At the SevenNet-l3i5 (machine-learned potential) level, Sc3Zn2Si4 [C2/m] shows a formation energy of -0.5 eV/atom.
According to PET-OMat-S (machine-learned potential), AuSnAs [C2] has a bulk modulus of 47 GPa.
According to DFT-HSE06, SrSO [#44] (at the lattice parameters of CaSO) has a mean nearest-neighbour (NN) spacing of 1.869 Å and a ⟨dNN⟩ (Sr site, 2-fold coordination) of 2.326 Å.
According to SOGGA, Hf5C4O [R-3m] (-1% uniaxial strain along [11-20]) has a DOS within ~0.2 eV of EF of 0.273 states/eV per atom.
According to HSE06+D3(BJ), C16H22S8 [#2] (remark: doubtful: the cell isn't fully relaxed) has a computed direct band gap of 1.903 eV.
According to DFT-HSE06, Pu2O2S [P-3m1] (+0.8% uniaxial strain along [0001]) has a computed Eg of 0.8 eV.
According to rMS-RPBEl, TiNb3S8 [P-3m1] has a power reflection coefficient at 589 nm of 38.59 %, an index of refraction n for 589 nm light of 2.059, an imaginary part of the refractive index at 589 nm of 2.014, an index of refraction n for 193 nm light of 1.730 and an imaginary part of the refractive index at 193 nm of 2.098.
At the SevenNet-0 (machine-learned potential) level, MgHg4S2Se3 [R3m] (-0.75% biaxial strain in the (0001) plane) shows a volume of 28 A^3/atom.